Simulation summary

| crystal | system | method | remark | result |
|---|---|---|---|---|
| SiH3CH3(ads) on Mo3Si(110) (Si-term., 3.7 PF3/nm² preadsorbed) | slab area 1.35 × 10⁻¹⁴ cm² per cell | RPBE//rev-vdW-DF2 | the same calculation in rev-vdW-DF2 missed its lab check on clean surfaces; the layer rearranges into a higher form than its reference, and a lower one may exist | adsorption energy E_ads (negative = bound) 0.11 eV; adsorption energy penalty vs. the clean surface (positive = weaker binding) 0.86 eV |
| MoO2Cl2 adsorbed on fluorinated monoclinic ZrO2(001), with 7.5 bridging F per nm² | coverage 0.93 per nm², intact | RPBE-D3//r2SCAN+rVV10 | not checked against measurements | adsorption energy (negative if bound) -1.49 eV |
| Cu(Me-amd) adsorbed on Al-terminated θ-CuAl2(001) precovered with 15.7 Al per nm² | 1.46 nm² cell, Me-amd: N,N'-dimethylacetamidinate | optB88-vdW//rev-vdW-DF2 | the same calculation in rev-vdW-DF2 missed its lab check on clean surfaces; the surface itself rearranges; an adsorbed state may be short-lived | adsorption energy E_ads (negative = bound) -4.81 eV |
| MoCl5 adsorbed on Si0.5Ge0.5(100), with OH on each dimer's Si and H on its Ge, on alternate sides of the row | coverage 0.82 per nm², intact | r2SCAN+rVV10 | not checked against measurements; the gap nearly closes, so it's sensitive to the cell and method; one random arrangement of the alloy | adsorption energy (negative if bound) -1.56 eV |
| HCHO on ruthenium(0001) with a Me-amd precoverage of 3.1 per nm² | 1.59 nm² cell, Me-amd: N,N'-dimethylacetamidinate | r2SCAN+rVV10//rev-vdW-DF2 | the same calculation in rev-vdW-DF2 missed its lab check on clean surfaces | adsorption energy E_ads (negative = bound) -1.44 eV |
| otherwise bare GaSb(110) slab with adsorbed methanol | undissociated, 0.63 molecules/nm² | RPBE-D3//r2SCAN+rVV10 | the same calculation in r2SCAN+rVV10 missed its lab check | adsorption energy (negative if bound) -0.64 eV |
| IrF6/IrSi(011) (b < a < c setting, Si-terminated) with 7.6 Cl/nm² preadsorbed | slab area 1.57 × 10⁻¹⁴ cm² per cell | optB88-vdW//rev-vdW-DF2 | the same calculation in rev-vdW-DF2 missed its lab check on clean surfaces | adsorption energy E_ads (negative = bound) -2.60 eV |
| AlI3(ads) on (Al,Ir)-terminated IrAl(110) (Ir precoverage = 15.6 atoms/nm²) | slab area 1.02 × 10⁻¹⁴ cm² per cell | optB88-vdW//rev-vdW-DF2 | the same calculation in rev-vdW-DF2 missed its lab check on clean surfaces; a bond is so stretched that an adsorbate may be little more than its pieces; an adsorbed state may be short-lived; it may split as it lands | adsorption energy E_ads (negative = bound) -3.65 eV |
| SiH3CH3 on Si-terminated C54 TiSi2(111) with a preadsorbed iodine density of 5.9 × 10¹⁴ atoms/cm² | slab area 1.36 × 10⁻¹⁴ cm² per cell | rev-vdW-DF2 | this method missed its lab check on clean surfaces; the layer has a lower arrangement that the search missed | adsorption energy E_ads (negative = bound) -0.34 eV |
| adsorbed NiCl2 on NiAl(110) (mixed Al/Ni termination, H precoverage 12.8 nm⁻²) | slab area 0.94 × 10⁻¹⁴ cm² per cell | optB88-vdW//rev-vdW-DF2 | the same calculation in rev-vdW-DF2 missed its lab check on clean surfaces; the layer rearranges into a higher form than its reference, and a lower one may exist | adsorption energy E_ads (negative = bound) -3.06 eV; adsorption energy penalty vs. the clean surface (positive = weaker binding) 0.03 eV |
| CH3CH(CH3)OH on iridium(111) with a Me-amd precoverage of 2.5 per nm² | 1.61 nm² cell, Me-amd: N,N'-dimethylacetamidinate | optB88-vdW//rev-vdW-DF2 | the same calculation in rev-vdW-DF2 missed its lab check on clean surfaces | adsorption energy E_ads (negative = bound) -0.94 eV |
| MoO2Cl2 on GaN(10-10) with each top-layer Ga capped by one F and each top-layer N by one H | undissociated, 1.01 molecules/nm² | rev-vdW-DF2//r2SCAN+rVV10 | not checked against measurements; at best metastable, as a reacted form is lower in r2SCAN+rVV10 | adsorption energy (negative if bound) -0.77 eV |